Compound, Symmetry, System, measured, Theory, Result
Zr2TiN3, C2/m, -, -, PBE, density of electronic states g(E) within roughly 0.4 eV on either side of the Fermi level 0.377 states/eV per atom
monoclinic Ta5Nb, "P2/m, no. 10", -, -, r2SCAN+rVV10, density of electronic states g(E) within roughly 0.2 eV on either side of the Fermi level 1.243 states/eV per atom
rhombohedral ZrSiC2, "R3m, no. 160", -0.8% uniaxial strain along [0001], -, PBEsol, average electron effective mass 0.49 m₀
zinc-blende AlP, F-43m, -1.6% biaxial strain in the (111) plane, "unstrained AlP (cubic, F-43m): a = 5.451 Å, density = 2.4 g/cm³ (300 K)", PBE, a-axis lattice constant 5.463 Å; density ρ 2.362 g/cc; mean nearest-neighbour (NN) spacing 2.360 Å; smallest first-neighbour distance of aluminum 2.360 Å; distance from Al to its farthest first-shell neighbor 2.381 Å; strain perpendicular to the (111) plane 0.847 %
monoclinic ordered Ga0.75Al0.25P0.25Sb0.75, "Cm, no. 8", -, -, AM05, E_f -0.17 eV atom⁻¹
monoclinic Hf2ZrCN2, "Pm, no. 6", -, -, PBEsol, E_f -1.69 eV atom⁻¹
Pb3ZrHf2O9, P-3m1, -, -, PBE0, calculated minimum direct band gap 4.429 eV
CoPt2Ni, P3m1, +3% biaxial strain in the (0001) plane, -, WC, density of electronic states g(E) within roughly 0.2 eV on either side of the Fermi level 1.154 states/eV per atom; mean magnitude of the group velocity on the Fermi surface 3.031 10⁵ m/s; spin polarisation of the electronic states near the Fermi level -62.66 %; maximum atom-resolved spin moment 1.989 Bohr magnetons